First-principles data

[r2SCAN+rVV10] one Ne atom on free-standing pristine monolayer InSe, at its physisorption site: out-of-plane distance from the sheet's midplane = 5.45 Å, Bader charge q on the Ne atom = -0.01 e, shortest distance between the guest Ne and the Se atoms of the sheet = 3.60 Å, shortest distance between the guest Ne and the In atoms of the sheet = 4.06 Å, maximum displacement of the membrane atoms = 0.01 Å, net magnetic moment = 0.00 μB
[r2SCAN+rVV10] single V atom on free-standing ML 1H-WS2 with a pair of nearest-neighbour vacant S columns, adsorbed state, relaxed (remark: this method missed its lab check): out-of-plane distance from the centre plane of the sheet = 1.69 Å
[r2SCAN+rVV10] free-standing monolayer 1H-MoS2 with one Nb_Mo substitutional defect and one adsorbed Pb atom, adsorbed state, relaxed (remark: this method missed its lab check): out-of-plane distance from the centre plane of the sheet = 3.72 Å
[r2SCAN+rVV10] one S atom on free-standing graphene with a trivacancy, as landed (remark: bonds of the sheet break open): out-of-plane distance from the sheet's midplane = 0.61 Å, Bader charge q on the S atom = 0.43 e, PAW-sphere magnetic moment of S = 0.00 μB, shortest distance between the guest S and the C atoms of the sheet = 1.73 Å, maximum displacement of the membrane atoms = 0.55 Å, net magnetic moment = 0.00 μB
[r2SCAN+rVV10] one Se atom on free-standing graphene with a six-atom hole (one ring) whose 6 rim atoms each carry one H, at the transition state for passing through: out-of-plane distance from the sheet's midplane = 0.75 Å, Bader charge q on the Se atom = -0.11 e, PAW-sphere magnetic moment of Se = 0.00 μB, shortest distance between the guest Se and the C atoms of the sheet = 1.98 Å, maximum displacement of the membrane atoms = 1.79 Å, membrane deformation energy = 3.05 eV